Calculated properties

compound; space group; theory; result
Fe2Co3Ge; P-3m1; DFT-PBEsol; "transverse elastic wave velocity in the polycrystal 3.130 km s⁻¹; θ_D^el 466.5 K"
Ga₃ScY₂O₉; P6₃; MACE-MPA-0 (machine-learned potential); "transverse elastic wave velocity in the polycrystal 3.819 km s⁻¹; θ_D^el 551.1 K"
Cd₂SrBaCs₄As₄; I4̄2m; DFT-PBEsol; "transverse elastic wave velocity in the polycrystal 1.436 km s⁻¹; θ_D^el 145.3 K; hole effective mass (harmonic mean over directions) 2.033 m0"
MoW7N8; Imm2; PET-OMat-S (machine-learned potential); "transverse elastic wave velocity in the polycrystal 3.654 km s⁻¹; θ_D^el 557.1 K"
Sn₂Ba₄SiGe₉; Cm; PET-MAD-S 1.6 (machine-learned potential); "transverse elastic wave velocity in the polycrystal 1.968 km s⁻¹; θ_D^el 217.8 K"
Hf3Ni2SiGe3; Cm; PET-OMat-S (machine-learned potential); "transverse elastic wave velocity in the polycrystal 2.348 km s⁻¹; θ_D^el 311.2 K"
Pd₂CaSrP₂; Pmm2; DFT-PBEsol; "transverse elastic wave velocity in the polycrystal 2.522 km s⁻¹; θ_D^el 307.6 K"
Cd2SiGeP3As; P1; DFT-r2SCAN; "transverse elastic wave velocity in the polycrystal 2.913 km s⁻¹; θ_D^el 342.2 K"